First-principles data

Crystal  Space group  System  Theory  Remark  Surface energy σ [J m⁻²]
trigonal Ag$_5$Cu  P$\bar{3}$m1, #164  (10$\bar{1}$0) surface plane, t$_{film}$ = 12.3 Å  HSE12s  doubtful: it includes the strain energy of another functional's geometry  0.82
tetragonal Be$_2$SnSiP$_4$  I$\bar{4}$, #82  (100) surface plane, t$_{film}$ = 10.5 Å  DFT-LDA  doubtful: it includes the strain energy of another functional's geometry  1.33
cubic BaB$_6$  Pm$\bar{3}$m, #221  (311) surface plane, t$_{film}$ = 5.1 Å  PET-OMat-S (machine-learned potential)  -  1.82
cubic PuTe  Fm$\bar{3}$m, #225  (110) surface plane, t$_{film}$ = 4.3 Å  MACE-MPA-0 (machine-learned potential)  -  0.69
tetragonal Hf$_5$PtZn$_4$  P4/mmm, #123  (101) surface plane, t$_{film}$ = 6.5 Å  r2SCAN+D3(BJ)-ATM+SOC  doubtful: it includes the strain energy of another functional's geometry  2.15
tetragonal ZrPt$_7$Si$_2$  I4/mmm, #139  (100) surface plane, t$_{film}$ = 4.0 Å  optB88-vdW  doubtful: it includes the strain energy of another functional's geometry  2.08
La6P5S  C2/m  (010) surface, 6.3 Å film  HSE03  doubtful: it includes the strain energy of another functional's geometry  1.48
hexagonal Sr$_3$NBi  P6$_3$/mmc, #194  (11$\bar{2}$0) surface plane, t$_{film}$ = 14.5 Å  r2SCAN meta-GGA  -  0.70
ZrTi2In5  I4/mmm  (100) surface, 10.6 Å film  PET-OMat-S (machine-learned potential)  -  1.05
Pd13Sn2  P-1  (001) surface, 15.4 Å film  r2SCAN meta-GGA  -  1.67
Hg3STe2  Cmc21  (010) surface, 3.8 Å film  DFT (PBEsol)  -  0.14
tetragonal IrCu  P4/nmm, #129  (101) surface plane, t$_{film}$ = 10.1 Å  r2SCAN+SOC  doubtful: it includes the strain energy of another functional's geometry  2.36
orthorhombic La$_3$IrAu  Cmcm, #63  (100) surface plane, t$_{film}$ = 8.3 Å  HSEsol  doubtful: it includes the strain energy of another functional's geometry  1.03
orthorhombic Ni$_2$GaGe$_2$  Pmmn, #59  (010) surface plane, t$_{film}$ = 8.2 Å  SevenNet-0 (machine-learned potential)  -  0.56
orthorhombic Yb$_3$Co  Pnma, #62  (100) surface plane, t$_{film}$ = 3.6 Å  r2SCAN meta-GGA  doubtful  0.77
rhombohedral NiCu$_2$Al  R3m, #160  (11$\bar{2}$0) surface plane, t$_{film}$ = 5.2 Å  DFT-LDA  doubtful: it includes the strain energy of another functional's geometry  2.11
rhombohedral Sc$_4$Rh$_2$CuZn  R$\bar{3}$m, #166  (10$\bar{1}$0) surface plane, t$_{film}$ = 6.6 Å  SG4  doubtful: it includes the strain energy of another functional's geometry  1.70
YBiO3  R-3  (0001) surface, 19.7 Å film  HSE06 hybrid DFT  -  1.11
rhombohedral MgSc$_2$Pd$_4$Sn  R$\bar{3}$m, #166  (11$\bar{2}$0) surface plane, t$_{film}$ = 9.1 Å  DFT (PBEsol)  -  1.30
tetragonal MgIrGe  P4/nmm, #129  (100) surface plane, t$_{film}$ = 12.2 Å  TM  doubtful: it includes the strain energy of another functional's geometry  1.66
V5Mo  C2/m  (010) surface, 8.5 Å film  DFT (PBEsol)  -  2.76
cubic PtZnIn  F$\bar{4}$3m, #216  (110) surface plane, t$_{film}$ = 8.7 Å  HSE12s+SOC  doubtful: it includes the strain energy of another functional's geometry  0.97
tetragonal TiAgAl$_2$  I$\bar{4}$m2, #119  (100) surface plane, t$_{film}$ = 7.8 Å  HSE12  doubtful: it includes the strain energy of another functional's geometry  1.69
TaPt5  Cmmm  (010) surface, 5.9 Å film  DFT (PBEsol)  -  1.90